Simulation summary

ThIn3 (Pm-3m) was studied in phonons alone in r2SCAN, at 300 K, where its electronic mean free path ℓ at T = 300 K equals 12.5 nm.
Within phonons alone in r2SCAN, at 300 K, Zr₂CuSb₃ (No. 115) is found to have an electronic mean free path ℓ at T = 300 K of 5.9 nm.
perovskite SrPdH₃ was studied in phonons alone in PBEsol, at 300 K, where its electronic mean free path ℓ at T = 300 K equals 38.3 nm.
Within phonons alone in PBEsol, at 300 K, TaC (tantalum monocarbide) (No. 166) is found to have an electronic mean free path ℓ at T = 300 K of 3.4 nm.